DFT results

formula	symmetry	system	theory	computed smallest direct gap [eV]
GeSi5	C2/m	+2% uniaxial strain along [010], other dimensions held	hybrid DFT (HSE06)	1.306
HfSiC2	P63mc	(0001) plane strained biaxially by +1.6%	HSE06@PBE	1.965